Computed values

Calculations on the NbRh2 (001) surface [Pnma, no. 62] with GGA-PBE yield an E_vac − E_F of 4.02 eV.
With r²SCAN+rVV10, we obtain for SnAs2O7 [C2/c, no. 15] a mass density of 4.36 g/cm³, a decomposition energy (negative if stable) of 23 meV per atom and a cohesive energy per atom of 4.43 eV/atom.